Simulation summary

* wurtzite GaSb [P63mc], (10-10) surface, 11.2 Å film: WC (remark: doubtful: it includes the strain energy of another functional's geometry) γ$_{surf}$ 0.47 J/m^2
* Pb4SSe2Te(110) [P4mm], 9.2 Å thick: DFT-PBE (remark: doubtful: it includes the strain energy of another functional's geometry) γ$_{surf}$ 0.20 J/m^2
* HgMg2SeTe2 [Imm2], (100) surface, 6.7 Å film: DFT-PBE (remark: doubtful: it includes the strain energy of another functional's geometry) γ$_{surf}$ 0.26 J/m^2
* LaLuO$_3$ [P2$_1$/m], (100) face, t$_{film}$ = 11.9 Å: DFT-PBEsol (remark: doubtful: it includes the strain energy of another functional's geometry) γ$_{surf}$ 0.76 J/m^2
* GdPt3 [Pm-3m], (111) surface, 11.8 Å film: DFT-PBEsol γ$_{surf}$ 1.76 J/m^2
* Fe$_4$Co [C2/m], (100) face, t$_{film}$ = 10.5 Å: WC (remark: doubtful: it includes the strain energy of another functional's geometry) γ$_{surf}$ 3.58 J/m^2
* orthorhombic perovskite SrZrO$_3$ [Pnma], (001) face, t$_{film}$ = 5.8 Å: DFT-PBE γ$_{surf}$ 0.97 J/m^2
* IrCoSi$_2$ [P2$_1$], (001) face, t$_{film}$ = 13.9 Å: DFT (LDA) (remark: doubtful: it includes the strain energy of another functional's geometry) γ$_{surf}$ 2.10 J/m^2
* Ca3Hg2 [P4/mbm], (100) surface, 8.4 Å film: DFT-PBEsol γ$_{surf}$ 0.74 J/m^2
* VWCN [R3m], (11$\bar{2}$0) face, t$_{film}$ = 4.6 Å: DFT-PBE γ$_{surf}$ 2.35 J/m^2
* YB$_4$ [P4/mbm], (100) face, t$_{film}$ = 10.5 Å: PET-OMat-S (machine-learned potential) γ$_{surf}$ 2.24 J/m^2
* ordered Mg$_{0.5}$Zn$_{0.5}$O [Pmc2$_1$], (010) face, t$_{film}$ = 5.6 Å: MACE-MPA-0+D3(BJ) (machine-learned potential) γ$_{surf}$ 1.51 J/m^2
* Li$_2$AuGa [F$\bar{4}$3m], (110) face, t$_{film}$ = 4.4 Å: PBE+rVV10L (remark: doubtful: it includes the strain energy of another functional's geometry) γ$_{surf}$ 0.87 J/m^2
* SrCaSn [Pnma], (010) face, t$_{film}$ = 5.1 Å: DFT-PBE (remark: doubtful: it includes the strain energy of another functional's geometry) γ$_{surf}$ 0.58 J/m^2
* ordered Zr$_{0.5}$Ti$_{0.5}$O$_2$ [Pmc2$_1$], (110) face, t$_{film}$ = 10.8 Å: rigid-ion Morse (force field) γ$_{surf}$ 0.83 J/m^2
* ordered Mg$_{0.25}$Zn$_{0.75}$O [P3m1], (11$\bar{2}$0) face, t$_{film}$ = 6.5 Å: DFT-PBEsol γ$_{surf}$ 1.13 J/m^2
* Cs$_4$PBr [R$\bar{3}$m], (11$\bar{2}$0) face, t$_{film}$ = 12.5 Å: DFT-PBE γ$_{surf}$ 0.11 J/m^2
* orthorhombic AgInS$_2$, (010) face, t$_{film}$ = 16.3 Å: DFT (LDA) (remark: doubtful: it includes the strain energy of another functional's geometry) γ$_{surf}$ 0.47 J/m^2
* Hf$_2$CoNi$_3$Si$_4$ [Cm], (010) face, t$_{film}$ = 5.6 Å: PET-OMat-S (machine-learned potential) (remark: doubtful: the cell's symmetry or starting geometry may have kept it from a lower structure) γ$_{surf}$ 2.14 J/m^2
* wurtzite InSb [P63mc], (11-20) surface, 4.6 Å film: DFT (LDA) γ$_{surf}$ 0.45 J/m^2
* SnS$_2$ [Fd$\bar{3}$m], (001) face, t$_{film}$ = 7.9 Å: DFT-PBE γ$_{surf}$ 0.29 J/m^2
* CsCl-type MgY, (110) face, t$_{film}$ = 16.1 Å: DFT-PBE γ$_{surf}$ 0.97 J/m^2
* cubic Ag$_2$O [Pn$\bar{3}$m], (111) face, t$_{film}$ = 8.3 Å: PBE+D3(BJ) γ$_{surf}$ 0.82 J/m^2
* KInS$_2$ [R$\bar{3}$m], (11$\bar{2}$0) face, t$_{film}$ = 5.8 Å: DFT (LDA) (remark: doubtful: it includes the strain energy of another functional's geometry) γ$_{surf}$ 0.56 J/m^2